DFT results

nitrogen on the oxygen site near the interface of a-SiO2 on a-InGaZnO4, 2.5 Å from interface 1 in a-InGaZnO4, coordinated by 1 Ga, 1 In and 1 Zn by HSE06 (remark: one site in one model; a metastable level; the glass itself may hold the carrier; includes a wider rearrangement of the stack; not converged with the cell's size; this method missed its lab check) -> (+2/+1) charge transition level above the a-InGaZnO4 VBM 2.45 eV, E_C − E_t (+2/+1, a-InGaZnO4) 0.18 eV, (+2/+1) charge transition level above the a-SiO2 VBM 2.82 eV, E_C − E_t (+2/+1, a-SiO2) 4.66 eV